DFT results

Crystal  System  Functional  Remark  Result
amorphous SiO2 with 4.1 OH per nm²  tricarbonyl(trimethylenemethane)ruthenium adsorbed on a full inhibitor layer of methanesulfonic acid (bound by MeSO3H + OH* → CH3SO3* + H2O; 3.4 per nm²), less one molecule per cell,, 1.45 nm² cell  transition-state theory on r2SCAN+rVV10  not checked against measurements; one patch of a glass that a learned potential made; the slab has a lower form; with estimated vibrations  Arrhenius activation energy for molecular desorption (250 °C) 0.72 eV; log₁₀ of the Arrhenius prefactor for desorption of the intact molecule, in s⁻¹, at 250 °C 17.6; log10(k_des/s⁻¹) for molecular desorption at 150 °C 8.9; log10(k_des/s⁻¹) for molecular desorption at 250 °C 10.6; log10(k_des/s⁻¹) for molecular desorption at 350 °C 11.7
amorphous Al2O3 with 7.2 OH per nm²  Mo(CO)6 adsorbed on a full inhibitor layer of 1,2,4-triazole (bound by triazole + OH* → C2H2N3* + H2O; 2.7 per nm²), 1.11 nm² cell  transition-state theory on rev-vdW-DF2//r2SCAN+rVV10  not checked against measurements; one patch of a glass that a learned potential made; the slab has a lower form; with estimated vibrations  Arrhenius activation energy for molecular desorption (250 °C) 0.53 eV; log10(k_des/s⁻¹) for molecular desorption at 150 °C 10.1; log10(k_des/s⁻¹) for molecular desorption at 250 °C 11.4; log10(k_des/s⁻¹) for molecular desorption at 350 °C 12.1
clean Ru(0001)  HfCl4 adsorbed on a full inhibitor layer of butylamine (bound by BuNH2 → C4H10N* + ½ H2; 2.5 per nm²), less one molecule per cell,, simulation cell cross-section 1.57 nm²  transition-state theory on rev-vdW-DF2//r2SCAN+rVV10  not checked against measurements; with estimated vibrations  Arrhenius activation energy for molecular desorption (250 °C) 2.48 eV; log10(k_des/s⁻¹) for molecular desorption at 150 °C -11.9; log10(k_des/s⁻¹) for molecular desorption at 250 °C -6.3; log10(k_des/s⁻¹) for molecular desorption at 350 °C -2.5
clean W(110)  WCl5 adsorbed on a full inhibitor layer of aniline (bound by aniline → C6H6N* + ½ H2; 2.0 per nm²), less one molecule per cell,, simulation cell cross-section 1.48 nm²  transition-state theory on r2SCAN+rVV10  not checked against measurements; with estimated vibrations  Arrhenius activation energy for molecular desorption (400 °C) 6.43 eV; log₁₀ of the Arrhenius prefactor for desorption of the intact molecule, in s⁻¹, at 400 °C 17.6; log10(k_des/s⁻¹) for molecular desorption at 250 °C -44.4; log10(k_des/s⁻¹) for molecular desorption at 400 °C -30.6; log10(k_des/s⁻¹) for molecular desorption at 550 °C -21.8
clean Mo(110)  MoCl5 adsorbed on a full inhibitor layer of phenol (bound by phenol → C6H5O* + ½ H2; 2.6 per nm²), simulation cell cross-section 1.54 nm²  transition-state theory on optB88-vdW//r2SCAN+rVV10  not checked against measurements; each molecule is taken to wait as the bound ion; the adsorbed precursor is ionized, so this holds only at about one per cell; with estimated vibrations  Arrhenius activation energy for molecular desorption (400 °C) 1.28 eV; log10(k_des/s⁻¹) for molecular desorption at 250 °C 4.5; log10(k_des/s⁻¹) for molecular desorption at 400 °C 7.2; log10(k_des/s⁻¹) for molecular desorption at 550 °C 9.0
amorphous HfO2 with 6.7 OH per nm²  tetrakis(dimethylamido)hafnium adsorbed on a full inhibitor layer of hexanethiol (bound by HexSH + OH* → C6H13S* + H2O; 4.2 per nm²), 1.19 nm² cell  transition-state theory on optB88-vdW//r2SCAN+rVV10  not checked against measurements; one patch of a glass that a learned potential made; with estimated vibrations  Arrhenius activation energy for molecular desorption (250 °C) 0.91 eV; log10(k_des/s⁻¹) for molecular desorption at 150 °C 8.3; log10(k_des/s⁻¹) for molecular desorption at 250 °C 10.4; log10(k_des/s⁻¹) for molecular desorption at 350 °C 11.8
a-TiO2 with an OH site density of 4.1 sites/nm²  bis(ethylcyclopentadienyl)ruthenium adsorbed on a full inhibitor layer of trimethoxy(propyl)silane (bound by Si(nPr)(OMe)3 + H* → SiC5H13O2* + CH4O; 2.0 per nm²), less one molecule per cell,, simulation cell cross-section 1.46 nm²  transition-state theory on optB88-vdW//r2SCAN+rVV10  not checked against measurements; one patch of a glass that a learned potential made; with estimated vibrations  Arrhenius activation energy for molecular desorption (250 °C) 1.09 eV; log10(k_des/s⁻¹) for molecular desorption at 150 °C 5.3; log10(k_des/s⁻¹) for molecular desorption at 250 °C 7.8; log10(k_des/s⁻¹) for molecular desorption at 350 °C 9.4
amorphous Si3N4, surface groups: 4.3 NH2/nm² + 4.3 NH/nm²  trimethylamine adsorbed, simulation cell cross-section 1.16 nm²  transition-state theory on HSE06-D3(BJ)//r2SCAN+rVV10  not checked against measurements; one patch of a glass that a learned potential made; the slab has a lower form  Arrhenius activation energy for molecular desorption (250 °C) 0.50 eV; log10(k_des/s⁻¹) for molecular desorption at 150 °C 9.8; log10(k_des/s⁻¹) for molecular desorption at 250 °C 10.9; log10(k_des/s⁻¹) for molecular desorption at 350 °C 11.7; log10(k_des/s⁻¹) for molecular desorption at 450 °C 12.2
clean Cu(111)  butanoic acid adsorbed, simulation cell cross-section 0.88 nm²  transition-state theory on r2SCAN+rVV10  -  Arrhenius activation energy for molecular desorption (250 °C) 0.74 eV; log₁₀ of the Arrhenius prefactor for desorption of the intact molecule, in s⁻¹, at 250 °C 16.8; log10(k_des/s⁻¹) for molecular desorption at 150 °C 7.9; log10(k_des/s⁻¹) for molecular desorption at 250 °C 9.7; log10(k_des/s⁻¹) for molecular desorption at 350 °C 10.8; log10(k_des/s⁻¹) for molecular desorption at 450 °C 11.6
a-Ta2O5 with an OH site density of 4.7 sites/nm²  bis(ethylcyclopentadienyl)ruthenium adsorbed on a full inhibitor layer of butylphosphonic acid (bound by BuPO3H2 + OH* → PC4H10O3* + H2O; 4.7 per nm²), less one molecule per cell,, simulation cell cross-section 1.27 nm²  transition-state theory on rev-vdW-DF2//r2SCAN+rVV10  not checked against measurements; one patch of a glass that a learned potential made; the reference layer relaxed to a lower form; the slab has a lower form; with estimated vibrations  Arrhenius activation energy for molecular desorption (250 °C) 0.57 eV; log10(k_des/s⁻¹) for molecular desorption at 150 °C 11.4; log10(k_des/s⁻¹) for molecular desorption at 250 °C 12.7
clean Co(0001)  bis(cyclopentadienyl)cobalt adsorbed on a full inhibitor layer of aniline (bound by aniline → C6H6N* + ½ H2; 2.0 per nm²), less one molecule per cell,, simulation cell cross-section 1.47 nm²  transition-state theory on optB88-vdW//r2SCAN+rVV10  not checked against measurements; with estimated vibrations  Arrhenius activation energy for molecular desorption (250 °C) 1.07 eV; log10(k_des/s⁻¹) for molecular desorption at 150 °C 3.7; log10(k_des/s⁻¹) for molecular desorption at 250 °C 6.2; log10(k_des/s⁻¹) for molecular desorption at 350 °C 7.8
hydroxylated m-ZrO2(-111) slab carrying 4.5 bridging OH per nm²  HfCl4 adsorbed on a full inhibitor layer of aniline (bound by aniline + OH* → C6H6N* + H2O; 2.3 per nm²), less one molecule per cell,, simulation cell cross-section 1.33 nm²  transition-state theory on optB88-vdW//r2SCAN+rVV10  not checked against measurements; with estimated vibrations  Arrhenius activation energy for molecular desorption (250 °C) 2.58 eV; log10(k_des/s⁻¹) for molecular desorption at 150 °C -13.5; log10(k_des/s⁻¹) for molecular desorption at 250 °C -7.6; log10(k_des/s⁻¹) for molecular desorption at 350 °C -3.6
bare C54-TiSi2(001)  MoCl5 adsorbed on a full inhibitor layer of pyridine (bound by pyridine → C5H4N* + H*; 3.8 per nm²), less one molecule per cell,, 1.57 nm² cell  transition-state theory on rev-vdW-DF2//r2SCAN+rVV10  not checked against measurements; the slab has a lower form; with estimated vibrations  Arrhenius activation energy for molecular desorption (400 °C) 3.83 eV; log10(k_des/s⁻¹) for molecular desorption at 250 °C -17.6; log10(k_des/s⁻¹) for molecular desorption at 400 °C -9.3; log10(k_des/s⁻¹) for molecular desorption at 550 °C -4.1
Cu2O(100) with 5.6 bridging OH per nm² (a model of copper's native oxide)  MoCl5 adsorbed on a full inhibitor layer of aniline (bound by aniline + OH* → C6H6N* + H2O; 4.2 per nm²), 1.43 nm² cell  transition-state theory on r2SCAN+rVV10  not checked against measurements; the adsorbed precursor is ionized, so this holds only at about one per cell; with estimated vibrations  Arrhenius activation energy for molecular desorption (400 °C) 0.84 eV; log₁₀ of the Arrhenius prefactor for desorption of the intact molecule, in s⁻¹, at 400 °C 16.5; log10(k_des/s⁻¹) for molecular desorption at 250 °C 8.5; log10(k_des/s⁻¹) for molecular desorption at 400 °C 10.3; log10(k_des/s⁻¹) for molecular desorption at 550 °C 11.4
TiN (100), bare  bis(ethylbenzene)molybdenum adsorbed on a full inhibitor layer of ethanol (bound by EtOH → C2H5O* + ½ H2; 6.7 per nm²), less one molecule per cell,, simulation cell cross-section 1.78 nm²  transition-state theory on r2SCAN+rVV10  not checked against measurements; with estimated vibrations  Arrhenius activation energy for molecular desorption (250 °C) 0.78 eV; log₁₀ of the Arrhenius prefactor for desorption of the intact molecule, in s⁻¹, at 250 °C 18.4; log10(k_des/s⁻¹) for molecular desorption at 150 °C 9.2; log10(k_des/s⁻¹) for molecular desorption at 250 °C 11.0; log10(k_des/s⁻¹) for molecular desorption at 350 °C 12.1